Calculated properties

DFT (LDA) run on HfTi5N6 (space group C2/m) finished: density of states within about 0.4 eV of the Fermi level = 0.396 states/eV per atom